Calculated properties

| Compound | Symmetry | Case | Functional | Remark | Result | measured |
|---|---|---|---|---|---|---|
| Ca2HfZrSb4 | P2/m | - | r2SCAN | - | near-Fermi-level density of states (DOS, window half-width ≈ 0.4 eV) 0.209 states/eV per atom | - |
| Ga2Se2Te | R-3m | - | r2SCAN+rVV10 | without LO-TO splitting | highest Γ-point phonon frequency 236 cm⁻¹ | - |
| NbSi2C3 | I-4m2 | - | r2SCAN | - | volume per atom 12 Å³ per atom | - |
| Cd4SnS3Se2 | Imm2 | - | MVS | - | near-Fermi-level density of states (DOS, window half-width ≈ 0.2 eV) 0.102 states/eV per atom | - |
| KInMo2O8 | P-3m1 | - | r2SCAN0 | - | theoretical energy band gap 6.8 eV | - |
| BaCa2F6 | Immm | - | PET-MAD-S 1.6 (machine-learned potential) | without LO-TO splitting | highest Γ-point phonon frequency 368 cm⁻¹ | - |
| Sr2Mg2Au2Si3Ge | C2 | - | r2SCAN+SOC | - | near-Fermi-level density of states (DOS, window half-width ≈ 0.4 eV) 0.227 states/eV per atom; energy relative to the composition-weighted average of SrMgAuSi2 and SrMgAuGe2 in their I-4m2 forms -1.873 meV/atom | - |
| LuBiV2O8 | I-4 | - | PET-OMat-S (machine-learned potential) | - | shear modulus (VRH average) 52.27 GPa; Young's modulus (Voigt–Reuss–Hill average) 139.2 GPa; elastic stiffness constant C11 226.7 GPa; elastic stiffness constant C12 117.4 GPa; elastic stiffness constant C13 94.92 GPa; elastic stiffness constant C33 186.9 GPa | - |
| 2H-WSe2 | - | (0001) biaxial strain, ε = +1.5% | evGW@r2SCAN | - | theoretical energy band gap 1.4 eV | unstrained WSe2 (2H, P63/mmc): band gap = 1.2 eV (bulk, indirect) |
| Cs2RbIrH6 | Fm-3m | - | r2SCAN+D3(BJ)-ATM | doubtful | mh* (harmonic average over directions) 8.021 m_e | - |
| KAg2PSe4 | I-42m | lattice fixed to that of KAg2PS4 | HSE06 | - | theoretical energy band gap 1.9 eV | - |
| TiMoN2 | P-6 | - | HSE06 | doubtful: it includes the strain energy of another functional's geometry | formation energy -1.1 eV per atom | - |
| Mg2ZrTi3O10 | Cm | - | PBEsol | - | volume per atom 12 Å³ per atom | - |
| Co2SbAsS2 | P21 | +2% uniaxial strain along [001] | HSE06 | - | lowest Γ-point phonon frequency excluding acoustic modes (imaginary reported as negative) 131.1 cm⁻¹ | - |
| FrCsTiCl6 | F-43m | - | r2SCAN+D3(BJ)-ATM | - | lowest Γ-point phonon frequency excluding acoustic modes (imaginary reported as negative) 48.97 cm⁻¹; mean electronic dielectric constant ε∞ 3.091; mean long-wavelength refractive index 1.758; birefringence (ne − no) 0.000 | - |
| Cd3S2Se | Cmc21 | - | Stillinger-Weber (force field) | - | lowest Γ-point phonon frequency excluding acoustic modes (imaginary reported as negative) 87.14 cm⁻¹ | - |
| L12 Cu3Al | - | - | PET-OMAD-S (machine-learned potential) | - | volume per atom 12 Å³ per atom | - |
| WCuNi2 | I-4m2 | - | r2SCAN+rVV10 | - | formation energy 0.2 eV per atom | - |
| CaLaS2 | R-3m | - | r2SCAN | - | volumetric mass density 4.155 g/cc; mean distance to the closest neighbouring atom 2.873 Å; lattice parameter a 4.074 Å; c-axis lattice parameter 20.28 Å; ⟨dNN⟩ (La site, 6-fold coordination) 2.945 Å | - |
| ScInSSe | R3m | - | r2SCAN | - | formation energy -1.4 eV per atom | - |
| rhombohedral perovskite PrAlO3 | - | - | rMS-RPBEl | doubtful: the cell isn't fully relaxed | magnetization M 0.4 μB/atom | - |
| Sb3GaSe4Te2 | Cm | - | rVV10 | - | average electron effective mass 0.30 m_e | - |
| MoN2F4 | P-1 | +1.6% uniaxial deformation along [100] | rVV10 | - | magnetization M 0.3 μB/atom | - |
| AgPN2 | I-42d | - | BLYP | without LO-TO splitting | highest Γ-point phonon frequency 1008 cm⁻¹ | - |
| NbOCl2Br | C2/m | at 2 GPa | rVV10 | - | volume per atom 22 Å³ per atom | - |
| KLiGeF6 | P312 | - | r2SCAN+D3(BJ) | - | volume per atom 14 Å³ per atom | - |
| MgPb3Sn2S6 | P3m1 | on the lattice of MgPb3Sn2Se6 | HSE06 | - | theoretical energy band gap 1.4 eV | - |
| Ba2AuN | R3m | - | HSE06 | doubtful: it includes the strain energy of another functional's geometry | formation energy -0.5 eV per atom | - |
| Ta3Co2Rh3 | Cmmm | - | PBEsol | - | near-Fermi-level density of states (DOS, window half-width ≈ 0.4 eV) 0.851 states/eV per atom; shear modulus (VRH average) 91.94 GPa; Young's modulus (Voigt–Reuss–Hill average) 246.2 GPa; frequency of the highest optical mode at Γ in the computed cell 218.7 cm⁻¹; energy relative to the composition-weighted average of Ta3Rh5 and Ta3Co5 in their Cmmm forms 45.28 meV/atom; Poisson's ratio νH in the Hill approximation 0.339 | - |
| AlPS4 | I-4 | (001) biaxial strain, ε = -3% | M11 | - | theoretical minimum direct band gap 8.496 eV | - |
| LiZrIrPb | F-43m | - | PET-OMat-S (machine-learned potential) | without LO-TO splitting | highest Γ-point phonon frequency 338 cm⁻¹ | - |
| ZrSnPtS6 | P3m1 | [11-20], [1-100] shear strain component = +0.75% | HSE06+D3(BJ) | - | theoretical energy band gap 1.0 eV | - |